{"compound": "aqueous-phase Si–N bond cleavage by H2O in the silicon nitride model cluster Si(NH2)2F-NHSiH3", "system": "associative route in pure H₂O, 6 explicit waters in addition to the reactants", "method": "ωB97M-V/SMD//B3LYP-D4", "remark": "this method missed its lab check; ωB97M-V's Si-N barriers are far below those from measured etch rates", "activation free energy at 25 °C (largest rise from the reactants or any earlier minimum) [kJ mol⁻¹]": 59.8, "per-bond log10 TST rate (rate in s⁻¹) in water alone at T = 25 °C": 2.3}
{"compound": "Ge–Si bond cleavage in GeH(GeH3)2-SiH3 (a cluster model of SiGe) by OH⁻ in aqueous solution", "system": "3 extra explicit H2O, [etchant] = 1 M, direct route, no adduct", "method": "PBE0-D3(BJ)/SMD//B3LYP-D4", "remark": "this method missed its lab check; ωB97M-V's barriers for Ge and SiGe are far above those from measured etch rates", "activation free energy at 25 °C (largest rise from the reactants or any earlier minimum) [kJ mol⁻¹]": 125.5, "log10 of the per-bond transition state theory rate in s⁻¹ at 25 °C in 1 M etchant": -9.2}
{"compound": "HF attack on SiH3-OH in water with cleavage of the Si-O bond", "system": "associative pathway, 3 additional explicit waters, etchant concentration 1 mol/L", "method": "r²SCAN-D4/SMD//B3LYP-D4", "remark": "this method missed its lab check", "activation free energy at 25 °C (largest rise from the reactants or any earlier minimum) [kJ mol⁻¹]": 44.5, "log10 of the per-bond transition state theory rate in s⁻¹ at 25 °C in 1 M etchant": 5.0}
{"compound": "Mo–O bond scission in MoO2(OH)-OMoO2OH, a molecular model of MoO3, via acidic hydrolysis with H3O⁺ in water", "system": "with 3 extra water molecules treated explicitly, 1 mol L⁻¹ etchant, via hydrolysis", "method": "LC-ωPBE-D3(BJ)/SMD//B3LYP-D4", "remark": "this method missed its lab check; rough, as its top isn't a saddle; probably too high, as the hydronium must stay beside the bond; the metal has fewer neighbors than in many solids, so may react far more easily than its film; the metal may hold too few waters; ωB97M-V's barriers on metals are below measured ones; forms with a further bridge, which can be much lower, were left out", "activation free energy at 25 °C (largest rise from the reactants or any earlier minimum) [kJ mol⁻¹]": 55.8, "log10 of the per-bond transition state theory rate in s⁻¹ at 25 °C in 1 M etchant": 3.0}
{"compound": "Si–N bond cleavage in Si(OH)3-NHBH2 (a cluster model of SiBN) by HF in aqueous solution", "system": "associative pathway, 3 additional explicit waters, etchant concentration 1 mol/L", "method": "ωB97M-V/SMD//B3LYP-D4", "remark": "this method missed its lab check; ωB97M-V's Si-N barriers are far below those from measured etch rates", "activation free energy at 25 °C (largest rise from the reactants or any earlier minimum) [kJ mol⁻¹]": 73.4, "log10 of the per-bond transition state theory rate in s⁻¹ at 25 °C in 1 M etchant": -0.1, "base-10 logarithm of the second-order rate constant per bond in L/(mol·s) from the Eyring equation at 25 °C and infinite dilution": -0.1}
{"compound": "the aqueous cleavage of the Si-Cl bond of SiCl2(OH)-Cl by HF", "system": "3 further explicit waters, etchant at 1 mol/L, associative path", "method": "ωB97M-V/SMD//B3LYP-D4", "remark": "this method missed its lab check", "activation free energy at 25 °C (largest rise from the reactants or any earlier minimum) [kJ mol⁻¹]": 45.2, "log10 of the per-bond transition state theory rate in s⁻¹ at 25 °C in 1 M etchant": 4.9, "base-10 logarithm of the second-order rate constant per bond in L/(mol·s) from the Eyring equation at 25 °C and infinite dilution": 4.9}
{"compound": "the aqueous cleavage of the Si-N bond of Si(NHSiH3)(OSiH3)(OH)-NHSiH3 (a cluster model of silicon oxynitride) by OH⁻", "system": "3 further explicit waters, etchant at 1 mol/L, associative path", "method": "LC-ωPBE-D3(BJ)/SMD//B3LYP-D4", "remark": "this method missed its lab check; ωB97M-V's Si-N barriers are far below those from measured etch rates", "activation free energy at 25 °C (largest rise from the reactants or any earlier minimum) [kJ mol⁻¹]": 47.0, "log10 of the per-bond transition state theory rate in s⁻¹ at 25 °C in 1 M etchant": 4.6}
{"compound": "O–O-preserving pathway for Zr–N cleavage by H2O2(aq) in a ZrF3-NHZr(OH)3 cluster representing the oxidized surface of zirconium nitride", "system": "3 additional explicit H₂O, etchant at 1 mol L⁻¹, path starting with binding of the new group at the metal center", "method": "LC-ωPBE-D3(BJ)/SMD//B3LYP-D4", "remark": "this method missed its lab check; the metal has fewer neighbors than in many solids, so may react far more easily than its film; the metal may hold too few waters; ωB97M-V's barriers on metals are below measured ones; forms with a further bridge, which can be much lower, were left out", "activation free energy at 25 °C (largest rise from the reactants or any earlier minimum) [kJ mol⁻¹]": 53.9, "log10 of the per-bond transition state theory rate in s⁻¹ at 25 °C in 1 M etchant": 3.4}
{"compound": "the aqueous cleavage of the Si-N bond of Si(NH2)3-NH2 (a cluster model of silicon nitride) by F⁻", "system": "3 further explicit waters, etchant at 1 mol/L, associative path", "method": "r²SCAN-D4/SMD//B3LYP-D4", "remark": "this method missed its lab check; ωB97M-V's Si-N barriers are far below those from measured etch rates", "activation free energy at 25 °C (largest rise from the reactants or any earlier minimum) [kJ mol⁻¹]": 67.3, "log10 of the per-bond transition state theory rate in s⁻¹ at 25 °C in 1 M etchant": 1.0}
{"compound": "Si–H oxidation in Si(GeH3)(SiH3)(OH)–H (SiGe model cluster) by HO2⁻(aq)", "system": "3 extra explicit H2O, [etchant] = 1 M, multistep oxidation pathway", "method": "LC-ωPBE-D3(BJ)/SMD//B3LYP-D4", "remark": "this method missed its lab check", "activation free energy at 25 °C (largest rise from the reactants or any earlier minimum) [kJ mol⁻¹]": 88.3, "log10 of the per-bond transition state theory rate in s⁻¹ at 25 °C in 1 M etchant": -2.7}
{"compound": "reaction GeH(OH)2-GeH3 + H2O (Ge-Ge cleavage, aqueous, Ge cluster model)", "system": "extra explicit H2O: 3, medium: pure water, mechanism: direct with no adduct", "method": "LC-ωPBE-D3(BJ)/SMD//B3LYP-D4", "remark": "this method missed its lab check; ωB97M-V's barriers for Ge and SiGe are far above those from measured etch rates", "activation free energy at 25 °C (largest rise from the reactants or any earlier minimum) [kJ mol⁻¹]": 159.9, "per-bond log10 TST rate (rate in s⁻¹) in water alone at T = 25 °C": -15.2}
{"compound": "aqueous-phase Si–H scission of SiH3-H by the HF2⁻ ion", "system": "associative pathway, 3 additional explicit waters, etchant concentration 1 mol/L", "method": "r²SCAN-D4/SMD//B3LYP-D4", "remark": "this method missed its lab check", "activation free energy at 25 °C (largest rise from the reactants or any earlier minimum) [kJ mol⁻¹]": 68.5, "log10 of the per-bond transition state theory rate in s⁻¹ at 25 °C in 1 M etchant": 0.8}
{"compound": "the aqueous oxidation of the Ge-Sn bond of GeH3-SnH3 (a cluster model of GeSn) by H2O2", "system": "3 further explicit waters, etchant at 1 mol/L, one-step oxidation", "method": "r²SCAN-D4/SMD//B3LYP-D4", "remark": "this method missed its lab check", "activation free energy at 25 °C (largest rise from the reactants or any earlier minimum) [kJ mol⁻¹]": 119.5, "log10 of the per-bond transition state theory rate in s⁻¹ at 25 °C in 1 M etchant": -8.1}
{"compound": "reaction in water of the NH2O⁻ anion with the silicon nitride model compound SiF3-NHSiH3 to break the Si–N bond", "system": "3 additional explicit water molecules, 1 M etchant, associative pathway, not the lowest path found", "method": "DLPNO-CCSD(T)/CBS//B3LYP-D4 plus ωB97M-V/SMD solvation", "remark": "this method missed its lab check; rough, as a constrained structure stands in for a saddle; ωB97M-V's Si-N barriers are far below those from measured etch rates", "activation free energy at 25 °C (largest rise from the reactants or any earlier minimum) [kJ mol⁻¹]": 44.3}
{"compound": "SiON wet-etch step in which F⁻ cleaves the Si-O bond of the model cluster Si(NH2)2(OH)-OSiH3 in water", "system": "associative pathway, 3 additional explicit waters, etchant concentration 1 mol/L", "method": "LC-ωPBE-D3(BJ)/SMD//B3LYP-D4", "remark": "this method missed its lab check", "activation free energy at 25 °C (largest rise from the reactants or any earlier minimum) [kJ mol⁻¹]": 76.9, "log10 of the per-bond transition state theory rate in s⁻¹ at 25 °C in 1 M etchant": -0.7}
{"compound": "the aqueous cleavage of the Si-N bond of Si(NH2)3-NHCH3 (a cluster model of SiCN) by water (helped by H3PO4)", "system": "3 further explicit waters, etchant at 1 mol/L, an alternative to the lowest path found, associative path", "method": "PBE0-D3(BJ)/SMD//B3LYP-D4", "remark": "this method missed its lab check; ωB97M-V's Si-N barriers are far below those from measured etch rates", "activation free energy at 25 °C (largest rise from the reactants or any earlier minimum) [kJ mol⁻¹]": 48.4}
{"compound": "aqueous-phase oxidation, with HO2⁻ as the oxidant, of the germanium–silicon bond in the Ge(OSiH3)3-SiH3 cluster used to model SiGe under its native oxide", "system": "3 addl. explicit H2O, 1 M etchant, alt. path (not lowest found), stepwise oxidation", "method": "PBE0-D3(BJ)/SMD//B3LYP-D4", "remark": "this method missed its lab check; rough, as a constrained structure stands in for a saddle; the vibrations don't confirm a saddle; ωB97M-V's barriers for Ge and SiGe are far above those from measured etch rates", "activation free energy at 25 °C (largest rise from the reactants or any earlier minimum) [kJ mol⁻¹]": 62.9}
{"compound": "aqueous cleavage of the Si-O bond of Si(C3H7)(OH)2-OSiH3 (a cluster model of a low-k film or a silane's monolayer) by water (helped by H3PO4)", "system": "extra explicit waters: 3, etchant: 1 M, mechanism: direct (no adduct), path: alternative to the lowest found", "method": "r²SCAN-D4/SMD//B3LYP-D4", "remark": "this method missed its lab check", "activation free energy at 25 °C (largest rise from the reactants or any earlier minimum) [kJ mol⁻¹]": 89.7}
{"compound": "aqueous cleavage of the In-O bond of In(OH)2(H2O)-OGa(OH)2(H2O) (a cluster model of an oxide of In, Ga, Zn or Sn, such as IGZO or ITO) by oxalic acid", "system": "3 additional explicit H₂O, etchant at 1 mol L⁻¹, path starting with binding of the new group at the metal center", "method": "r²SCAN-D4/SMD//B3LYP-D4", "remark": "this method missed its lab check; the metal has fewer neighbors than in many solids, so may react far more easily than its film; the metal may hold too few waters; ωB97M-V's barriers on metals are below measured ones; forms with a further bridge, which can be much lower, were left out", "activation free energy at 25 °C (largest rise from the reactants or any earlier minimum) [kJ mol⁻¹]": 69.2, "log10 of the per-bond transition state theory rate in s⁻¹ at 25 °C in 1 M etchant": 0.7}
{"compound": "Ge–O bond cleavage in GeH2(SiH3)-OH (a cluster model of SiGe) by HF2⁻ in aqueous solution", "system": "3 additional explicit water molecules, 1 M etchant, associative pathway, not the lowest path found", "method": "ωB97M-V/C-PCM//B3LYP-D4", "remark": "this method missed its lab check; rough, as a constrained structure stands in for a saddle", "activation free energy at 25 °C (largest rise from the reactants or any earlier minimum) [kJ mol⁻¹]": 60.5}
{"compound": "reaction in water of the HF2⁻ anion with the silicon nitride model compound Si(OH)3-N(SiH3)2 to break the Si–N bond", "system": "3 additional explicit water molecules, 1 M etchant, associative pathway, not the lowest path found", "method": "PBE0-D3(BJ)/SMD//B3LYP-D4", "remark": "this method missed its lab check; ωB97M-V's Si-N barriers are far below those from measured etch rates", "activation free energy at 25 °C (largest rise from the reactants or any earlier minimum) [kJ mol⁻¹]": 77.3}
{"compound": "Si–Ge bond cleavage in SiH(GeH3)2-GeH3 (a cluster model of SiGe) by HF2⁻ in aqueous solution", "system": "associative pathway, 3 additional explicit waters, etchant concentration 1 mol/L", "method": "LC-ωPBE-D3(BJ)/SMD//B3LYP-D4", "remark": "this method missed its lab check; rough, as its top isn't a saddle; ωB97M-V's barriers for Ge and SiGe are far above those from measured etch rates", "activation free energy at 25 °C (largest rise from the reactants or any earlier minimum) [kJ mol⁻¹]": 116.1, "log10 of the per-bond transition state theory rate in s⁻¹ at 25 °C in 1 M etchant": -7.5}
{"compound": "Ge–O bond cleavage in Ge(OH)2F-OGe(OH)3 (a cluster model of GeO2) by OH⁻ in aqueous solution", "system": "3 additional explicit water molecules, 1 M etchant, associative pathway, not the lowest path found", "method": "ωB97M-V/SMD//B3LYP-D4", "remark": "this method missed its lab check", "activation free energy at 25 °C (largest rise from the reactants or any earlier minimum) [kJ mol⁻¹]": 66.6}
{"compound": "the aqueous cleavage of the Y-O bond of Y(OH)2(H2O)-OY(OH)2(H2O) (a cluster model of Y2O3) by HF", "system": "3 further explicit waters, etchant at 1 mol/L, an alternative to the lowest path found, a path on which the metal first binds the new group", "method": "ωB97M-V/C-PCM//B3LYP-D4", "remark": "this method missed its lab check; the metal has fewer neighbors than in many solids, so may react far more easily than its film; the metal may hold too few waters; ωB97M-V's barriers on metals are below measured ones; forms with a further bridge, which can be much lower, were left out", "activation free energy at 25 °C (largest rise from the reactants or any earlier minimum) [kJ mol⁻¹]": 79.0}
{"compound": "scission by aqueous HF2⁻ of the Ti–N bond in a Ti(OH)3-NH2 cluster modeling the oxidized surface of titanium nitride", "system": "3 additional explicit H₂O, etchant at 1 mol L⁻¹, path starting with binding of the new group at the metal center", "method": "PBE0-D3(BJ)/SMD//B3LYP-D4", "remark": "this method missed its lab check; the metal has fewer neighbors than in many solids, so may react far more easily than its film; the metal may hold too few waters; ωB97M-V's barriers on metals are below measured ones", "activation free energy at 25 °C (largest rise from the reactants or any earlier minimum) [kJ mol⁻¹]": 27.5, "log10 of the per-bond transition state theory rate in s⁻¹ at 25 °C in 1 M etchant": 8.0}
{"compound": "oxidation of the Si–Ge bond in Si(GeH3)(OH)2-GeH3 (a cluster model of SiGe) by aqueous H2O2 in the presence of HF", "system": "3 further explicit waters, etchant at 1 mol/L, its parts already together, an alternative to the lowest path found, multistep oxidation", "method": "ωB97M-V/C-PCM//B3LYP-D4", "remark": "this method missed its lab check; ωB97M-V's barriers for Ge and SiGe are far above those from measured etch rates", "activation free energy at 25 °C (largest rise from the reactants or any earlier minimum) [kJ mol⁻¹]": 85.7}
{"compound": "the aqueous cleavage of the Ge-N bond of Ge(OH)3-NH2 (a cluster model of the oxidised surface of a nitride of Ge) by F⁻", "system": "3 further explicit waters, etchant at 1 mol/L, associative path", "method": "LC-ωPBE-D3(BJ)/SMD//B3LYP-D4", "remark": "this method missed its lab check", "activation free energy at 25 °C (largest rise from the reactants or any earlier minimum) [kJ mol⁻¹]": 46.1, "log10 of the per-bond transition state theory rate in s⁻¹ at 25 °C in 1 M etchant": 4.7}
{"compound": "aqueous-phase Si-N cleavage by HF + AcOH in Si(OH)3-NHSiH3 (SiN cluster model)", "system": "1 M pre-complexed etchant, +3 explicit H2O, associative route", "method": "r²SCAN-D4/SMD//B3LYP-D4", "remark": "this method missed its lab check; ωB97M-V's Si-N barriers are far below those from measured etch rates", "activation free energy at 25 °C (largest rise from the reactants or any earlier minimum) [kJ mol⁻¹]": 30.0, "log10(k_Eyring/s⁻¹) per bond at 25 °C with 1 mol/L pre-associated etchant": 7.5}
{"compound": "the aqueous cleavage of the In-O bond of In(OH)2(H2O)-OSi(OH)3 (a cluster model of a silicate of In) by F⁻", "system": "3 further explicit waters, etchant at 1 mol/L, an alternative to the lowest path found, a path on which the metal first binds the new group", "method": "PBE0-D3(BJ)/SMD//B3LYP-D4", "remark": "this method missed its lab check; the metal has fewer neighbors than in many solids, so may react far more easily than its film; the metal may hold too few waters; ωB97M-V's barriers on metals are below measured ones; forms with a further bridge, which can be much lower, were left out", "activation free energy at 25 °C (largest rise from the reactants or any earlier minimum) [kJ mol⁻¹]": 32.7}
{"compound": "oxidative attack of aqueous HO2⁻ on the Ge–Si bond of the GeH(SiH3)(OH)–SiH3 cluster model of SiGe", "system": "3 addl. explicit H2O, 1 M etchant, alt. path (not lowest found), stepwise oxidation", "method": "LC-ωPBE-D3(BJ)/SMD//B3LYP-D4", "remark": "this method missed its lab check; the vibrations don't confirm a saddle; ωB97M-V's barriers for Ge and SiGe are far above those from measured etch rates", "activation free energy at 25 °C (largest rise from the reactants or any earlier minimum) [kJ mol⁻¹]": 67.7}
{"compound": "combined attack of HF and H3O⁺ on an Al(OH)2(H2O)-NHAl(OH)2(H2O) cluster representing AlN with Al–N bond rupture in aqueous medium", "system": "with 3 extra waters treated explicitly, 1 mol L⁻¹ preassembled etchant, metal first coordinates the incoming group", "method": "r²SCAN-D4/SMD//B3LYP-D4", "remark": "this method missed its lab check; the metal has fewer neighbors than in many solids, so may react far more easily than its film; the metal may hold too few waters; ωB97M-V's barriers on metals are below measured ones; forms with a further bridge, which can be much lower, were left out", "activation free energy at 25 °C (largest rise from the reactants or any earlier minimum) [kJ mol⁻¹]": 72.0, "log10(k_Eyring/s⁻¹) per bond at 25 °C with 1 mol/L pre-associated etchant": 0.2}
{"compound": "the aqueous cleavage of the Si-O bond of Si(OSiH3)2(CH3)-OSiH3 (a cluster model of a low-k organosilicate) by water (helped by F⁻)", "system": "3 further explicit waters, etchant at 1 mol/L, an alternative to the lowest path found, direct path with no adduct", "method": "LC-ωPBE-D3(BJ)/SMD//B3LYP-D4", "remark": "this method missed its lab check", "activation free energy at 25 °C (largest rise from the reactants or any earlier minimum) [kJ mol⁻¹]": 116.0}